## ZnIn2S4 (Fd-3m), -0.8% uniaxial strain along [111]
PET-OMAD-S (machine-learned potential) results
energy relative to the unstrained cell: 0.467 meV/atom
uniaxial stress, positive in tension: -0.867 GPa

## InGaAl2Se6 (R3), +2% uniaxial strain along [11-20], other dimensions held
WC results
energy relative to the unstrained cell: 3.149 meV/atom
uniaxial stress, positive in tension: 2.231 GPa

## HfTi2V3N6 (C2/m, monoclinic), -1% uniaxial strain along [001]
GFN1-xTB (tight binding) results
remark: doubtful: it relaxed to a cell whose proportions differ from the given one's by over 8%
energy relative to the unstrained cell: 0.526 meV/atom
uniaxial stress, positive in tension: -2.706 GPa

## Fe2Co5 (I4/mmm), -1% biaxial strain in the (001) plane
EAM (force field) results
energy relative to the unstrained cell: 0.556 meV/atom
mean in-plane stress, positive in tension: -1.070 GPa

## LaLuO3 (P3m1), -1% uniaxial strain along [0001]
GGA-PBEsol results
energy relative to the unstrained cell: 0.599 meV/atom
uniaxial stress, positive in tension: -1.124 GPa

## Mg2SnGeO6 (R3, rhombohedral), +1.6% uniaxial strain along [1-100]
GGA-PBEsol results
energy relative to the unstrained cell: 1.957 meV/atom
uniaxial stress, positive in tension: 3.905 GPa

## ScCu2InO4 (P-3m1, trigonal), +2% biaxial strain in the (0001) plane, other dimensions held
GGA-PBEsol results
energy relative to the unstrained cell: 8.474 meV/atom
mean in-plane stress, positive in tension: 4.993 GPa

## Co3Ni2Si10 (C2/m, monoclinic), -3% uniaxial strain along [100], other dimensions held
PET-OMat-S (machine-learned potential) results
energy relative to the unstrained cell: 9.857 meV/atom
uniaxial stress, positive in tension: -8.614 GPa